| Crystal | Space group | System | Functional | Result |
|---|---|---|---|---|
| quadruple perovskite GdCu3Fe4O12 | - | at a temperature of 600 K | r2SCAN+U | frequency at 50% cumulative lattice thermal conductivity for 100 nm grains 97 cm⁻¹; frequency at 90% cumulative lattice thermal conductivity for 100 nm grains 371 cm⁻¹ |
| MgS2O6F2 (magnesium fluorosulfate) | P-3 | at a temperature of 300 K | r2SCAN+rVV10 | frequency at 50% cumulative lattice thermal conductivity for 100 nm grains 73 cm⁻¹ |
| Co4B6O13 | I-43m | at 600 K | r2SCAN+U | frequency at 50% cumulative lattice thermal conductivity for 100 nm grains 108 cm⁻¹; frequency at 90% cumulative lattice thermal conductivity for 100 nm grains 599 cm⁻¹ |
| tavorite iron(III) sulfate fluoride | C2/c | at a temperature of 600 K | r2SCAN+U | frequency at 50% cumulative lattice thermal conductivity for 100 nm grains 84 cm⁻¹; frequency at 90% cumulative lattice thermal conductivity for 100 nm grains 338 cm⁻¹ |
| quadruple perovskite PrCu3Fe4O12 | - | at a temperature of 600 K | r2SCAN+U | frequency at 50% cumulative lattice thermal conductivity for 100 nm grains 84 cm⁻¹; frequency at 90% cumulative lattice thermal conductivity for 100 nm grains 250 cm⁻¹ |
| Zn4P6ON12 | I-43m | at a temperature of 600 K | r2SCAN | frequency at 50% cumulative lattice thermal conductivity for 100 nm grains 90 cm⁻¹; frequency at 90% cumulative lattice thermal conductivity for 100 nm grains 478 cm⁻¹ |
| Zn4B6O13 | I-43m | at a temperature of 600 K | r2SCAN | frequency at 50% cumulative lattice thermal conductivity for 100 nm grains 98 cm⁻¹; frequency at 90% cumulative lattice thermal conductivity for 100 nm grains 635 cm⁻¹ |
| AgRu2(P2O7)2 | P-1 | at a temperature of 300 K | r2SCAN | frequency at 50% cumulative lattice thermal conductivity for 100 nm grains 136 cm⁻¹ |
| CaMg2(PO4)2 | P-3 | at a temperature of 300 K | r2SCAN | frequency at 50% cumulative lattice thermal conductivity for 100 nm grains 93 cm⁻¹; frequency at 90% cumulative lattice thermal conductivity for 100 nm grains 248 cm⁻¹ |
| ZrNb(PO4)3 | R3c | at a temperature of 300 K | r2SCAN | frequency at 50% cumulative lattice thermal conductivity for 100 nm grains 100 cm⁻¹; frequency at 90% cumulative lattice thermal conductivity for 100 nm grains 285 cm⁻¹ |
| KSrVO4 (potassium strontium orthovanadate) | P2_12_12_1 | at a temperature of 600 K | r2SCAN | frequency at 90% cumulative lattice thermal conductivity for 100 nm grains 391 cm⁻¹ |
| Y2Co(SO4)2(TeO3)2 | P-1 | at a temperature of 300 K | r2SCAN+U | frequency at 90% cumulative lattice thermal conductivity for 100 nm grains 222 cm⁻¹ |